Simulation summary

Ruddlesden-Popper Ba2O4Sn, Ba vacancy defect by r2SCAN with HSE06 band edges => zero-phonon line for electron capture in charge state -1 3.11 eV, Franck-Condon shift dFC for capture of an electron by a center of charge -1 0.93 eV, avg. phonon energy (e⁻ capture at q = -1) 45 meV, lower-bound Huang-Rhys factor for capture of an electron by the defect with charge -1 20.6, classical electron capture barrier for charge state -1 1.28 eV, vertical emission energy for radiative electron capture by the -1 state 2.18 eV